Simulation summary

r²SCAN predicts that Al2GaTe3 (C2/m) (remark: doubtful: it includes the strain energy of another functional's geometry) has an E_form of -0.47 eV per atom.
WC predicts that CaNiSnGe2 (calcium nickel tin germanide) (I4mm, #107) (remark: doubtful: it includes the strain energy of another functional's geometry) has an E_form of -0.44 eV per atom.